DFT results

## interfacial Mn in the Cu(111)/two-layer graphene coincidence supercell, most stable site, one solute atom per 0.66 nm², matched at 12:13 surface cells, rotated by 16.1°, graphene strained by -1.5% and -1.5%
r²SCAN+rVV10 results
remark: an idealized interface, with no sites tried inside the graphene
d_min(Mn-Cu) at the Mn solute: 2.56 angstrom
d_min(Mn-C) at the Mn solute: 3.14 angstrom
atoms-in-molecules (AIM) charge of the Mn solute atom: 0.71 e
Hirshfeld magnetic moment on the Mn solute atom: 4.19 μ_B
site volume of the Mn solute from Voronoi tessellation: 15.1 Å3

## Mn at the Σ3 (112)[1-10] symmetric tilt grain boundary in fcc Cu, most stable site, one solute atom per 0.63 nm²
r2SCAN results
d_min(Mn-Cu) at the Mn solute: 2.54 angstrom
atoms-in-molecules (AIM) charge of the Mn solute atom: 0.73 e
Hirshfeld magnetic moment on the Mn solute atom: 3.97 μ_B
site volume of the Mn solute from Voronoi tessellation: 12.5 Å3